amorphous Si3N4 surface with 4.3 NH2 nm⁻² and 4.3 NH nm⁻², reaction Mo(CO)6 → MoC6O6(NH2)* (in which the surface's Si-N bond parts, with what it took from the surface in brackets) at a full inhibitor layer of hexafluoroacetylacetone (enol) (bound by Hhfac + NH2* → C5HO2F6* + NH3; 1.7 per nm²), less one molecule per cell,, slab cell with a surface area of 1.16 nm² by r2SCAN+rVV10 (remark: one patch of a glass that a learned potential made; the slab has a lower form) => reacting O-Si distance at the transition state 2.24 Å, reacting C-N distance at the transition state 1.49 Å, reacting Si-N distance at the transition state 1.99 Å